[RPBE ΔSCF on r²SCAN+rVV10 geometries] pristine RuAl (110) facet, surface Ru atom (bonded to 6 Al and 4 Ru, and to 2 C of the adsorbate; 0.2 Å above the adsorbate-free surface's top heavy atom; one of 2 alike) beside reacted Mo(CO)6 (split into C5MoO5 (on Al and Ru) and CO (on Al and Ru)), adsorption density 1.00 nm⁻² (remark: its lab check passed, but had no case like this; other products may be lower): Ru 3d5/2 relative binding energy (substrate line set to zero) = 0.43 eV